Within HSE06, the (110) surface of Ge<sub>3</sub>C<sub>2</sub> in #44 (11.4 Å thick layer) is found to have an E<sub>vac</sub> − E<sub>CBM</sub> of 4.26 eV.
Zn substituting for Al in La2PtAl3 in R-3m (1 in 12) was studied in r2SCAN+SOC, where its energy of substitution equals 0.37 eV.
Within vdW-DF3-opt2, a neutral missing indium atom (site 2 of 4) in In<sub>2</sub>AlAs<sub>2</sub>Sb in #1 (24-atom simulation cell, with respect to the elemental phases) (remark: doubtful: it includes the strain energy of another functional's geometry) is found to have a formation enthalpy of 1.98 eV.
Sr2PtCd3Ga4 in P-4m2 was studied in MS1, where its theoretical electronic band gap equals 0.00 eV.